Simulation summary

crystal & symmetry & method & magnetic moment [μB/atom] \\
\hline
SrNiSb & P6$_{3}$/mmc & r2SCAN+rVV10 & 0.1 \\
Ba$_{2}$La$_{4}$CuPtO$_{10}$ & Cmmm & r2SCAN meta-GGA & 0.1 \\
Li4OsO5 & I4/m & r2SCAN meta-GGA & 0.0 \\
C$_{15}$H$_{10}$MnO$_{7}$ & C2/c & r2SCAN+rVV10 & 0.0 \\